Crystal & Case & Functional & Remark & Additional specific resistance due to the solute [fΩ m²] & Resistance-area product [fΩ m²] & ⟨R⟩, average electron reflection probability [%] & Landauer conductance divided by cross-sectional area [×10¹⁵ S/m²] \\
\hline
(101)[010] symmetric tilt boundary of a θ-CuAl₂ bicrystal with nitrogen in interstitial boundary sites & 4.34 solute atoms per nm² & LAK + Landauer transport & the same calculation in r2SCAN missed its lab check on pure metals' clean boundaries; a lower structure of the clean boundary exists; may not be converged & 0.296 & 0.973 & 48.2 & 0.4955 \\